amorphous In-Ga-O with In:Ga = 2:1, H atom (neighbours In at 1.88 Å (which has 5 O), In at 1.93 Å (5 O); nearest O at 2.80 and 2.83 Å) at an O vacancy holding one H (charge 0; as H on metal; the missing O was bonded to 2 In and 1 Ga; nearest metals In at 1.9 Å, In at 2.0 Å, Ga at 2.7 Å, In at 3.4 Å and In at 3.6 Å) by DFT (r2SCAN) (remark: not checked against measurements; a learned potential made the glass; it may ionize in a larger cell; this form is never the stable one in HSE06) → ¹H a_iso 25 MHz, smallest-magnitude eigenvalue of the ¹H hyperfine matrix 22.6 MHz, intermediate-magnitude principal value of the ¹H hyperfine tensor 22.9 MHz, largest-magnitude principal value of the ¹H hyperfine tensor 29.6 MHz
melt-quenched amorphous InGaZnO4 (quench rate 3 K/ps), O atom (bonded to 2 In, 1 Ga and 1 Zn at 1.86 to 2.42 Å), defect-free quenched configuration #3 by LAK on r²SCAN geometries (remark: such values missed their lab check; a learned potential made the glass) → ¹⁷O quadrupole coupling constant (C_Q) 4.79 MHz
bare monoclinic ZrO2(-111), Si atom (bonded to 2 N and 2 C) of intact adsorbed SiMe2(NMe2)2, coverage 0.75 per nm² by r²SCAN+rVV10 → bond distance R(Si–N) 1.80 angstrom, shortest Si-C bond distance 1.87 angstrom, max. Si-C bond distance 1.88 angstrom, z coordinate relative to the highest non-hydrogen atom of the slab without adsorbate 2.2 angstrom
monoclinic hafnium oxide, Ta atom occupying a Hf lattice site, ground-state configuration in each charge state by hybrid DFT (HSE06) (remark: not checked against measurements) → E(+/0) - E_VBM 4.56 eV, pressure derivative of the (+1/0) level position above the valence-band maximum 14 meV/GPa, pressure coefficient of the (+1/0) transition level relative to the conduction band, as depth below the CBM -13 meV/GPa
zinc-blende CdS [F-43m], La on Cd's site, in the growth that favours it most, with chemical potentials relative to the elements of -3.84 eV for La and 0 eV for Cd by r²SCAN with HSE06 band edges (remark: not checked against measurements) → defect formation energy at the valence band maximum (q = +1) -0.58 eV, formation energy with the Fermi level at midgap 0.47 eV
gaseous isoprene⁺, doublet, cation of: 2-methyl-1,3-butadiene by ωB97X-D3(BJ) → minimum Hirshfeld charge on a single CH2 group 0.31 e, maximum Hirshfeld partial charge among the CH2 groups 0.32 e, CH group charge (Hirshfeld) 0.12 e, Hirshfeld charge on the C atom not bonded to H 0.09 e, CH3 group charge (Hirshfeld) 0.16 e, minimum Hirshfeld spin population on a single CH2 group 0.38
Si substitutional at the Sn site of freestanding single-layer 1T-SnSe2 by rev-vdW-DF2 (remark: one charge is never the lowest in HSE06 (negative U); such values missed their lab check) → E(+/0) - E_VBM -0.38 eV, E_CBM - E(+/0) 1.09 eV, Fermi-level position of the +1/0 charge-state transition, with the vacuum level as zero -6.55 eV
a-SiO2 with an OH site density of 4.1 sites/nm², reaction Mo(CO)6 → Mo(CO)5* + CO at a full inhibitor layer of methanesulfonic acid (bound by MeSO3H + OH* → CH3SO3* + H2O; 3.4 per nm²), less one molecule per cell,, A = 1.45 nm² per cell by r²SCAN+rVV10 (remark: not checked against measurements; one patch of a glass that a learned potential made; the slab has a lower form) → ΔE_TS (vs. separated reactants) 0.62 eV, ΔE‡ (from the adsorbed state) 1.51 eV, inhibitor-induced shift in transition-state energy (inhibited minus uninhibited surface, each at its best site) 0.25 eV, reaction energy before product desorption, relative to the separated reactants 0.52 eV, reaction energy from the separated reactants to the separated products 0.77 eV
hexagonal cobalt [P6_3/mmc], (0001) cleavage through a layer of substitutional Ni on Co sites, nickel sheet concentration 4.78/nm², equivalent to 1 in every 4 primitive planar cells, neutral supercell, split at an interlayer distance of 1.98 Å by r²SCAN+rVV10 on rescaled PBEsol geometries (remark: the same calculation in PBEsol missed its lab check) → segregation energy per Ni atom from the bulk to the relaxed fracture surface (negative for an embrittler) 0.01 eV, relative change in relaxed cleavage energy compared with the pristine crystal 0.1 %
ligand exchange [Cu(H2O)6]²⁺ + C4H4O6²⁻ ⇄ [Cu(C4H4O6)(H2O)3]⁰ + 3 H2O in aqueous medium, ligand, in any protonation state: L-tartrate by ωB97M-V/C-PCM//B3LYP-D4 with no outer waters (remark: the same calculation in ωB97M-V/SMD missed its lab check) → log10 of the complex formation constant at 25 °C 19.2
gaseous Mo(CO)5(PMe3), name: pentacarbonyl(trimethylphosphine)molybdenum by ωB97M-V without VV10//ωB97X-D3(BJ) → permanent electric dipole moment 5.13 D
pseudomorphic Al on W(100), 1 monolayer by r²SCAN+rVV10 (remark: the slab's magnetism may be an artefact) → electronic work function (EWF) 3.37 eV, shortest bond from the contact layer to a substrate W atom 2.64 angstrom, Bader atomic charge averaged over the first layer 1.06 e, absolute Hirshfeld spin moment per atom of the top layer 0.00 μB
tetragonal Be2Ta3 [P4/mbm], r2SCAN-optimized geometry by r²SCAN + SOC → ⟨v_F⟩ 4.13 ×10⁵ m/s
[-111] symmetric tilt GB Σ21(541) of FCC rhodium by RPBE (remark: not checked against measurements; a lower structure may exist) → separation work 2.99 J/m2
SiHMe3 adsorbed on bare α-Al2O3(0001), coverage 0.73 × 10¹⁴ cm⁻², molecular state by rev-vdW-DF2//r²SCAN+rVV10 (remark: not checked against measurements; at best metastable, as a reacted form is lower in r2SCAN+rVV10) → E_slab+ads − E_slab − E_ads,free -0.88 eV
SiCl/Cu(111) adsorption system by rev-vdW-DF2 (remark: this method missed its lab check) → E_form (ref. SiH4(g), HCl(g), H2(g)) -1.03 eV